Simulation summary

With rev-vdW-DF2, we obtain for hexagonal PbCdTe2 [P-6m2] a ΔH_f of -0.14 eV atom⁻¹.
Calculations on orthorhombic Li2AuP [Cmcm] with DFT-PBE yield a ΔH_f of -0.60 eV atom⁻¹.
Calculations on monoclinic In4Ga2As3Sb3 [C2] with DFT-r2SCAN yield a ΔH_f of -0.30 eV atom⁻¹.
With PET-OMAD-S (machine-learned potential), we obtain for orthorhombic HfTa2Nb2C5 [Imm2] a ΔH_f of -0.75 eV atom⁻¹.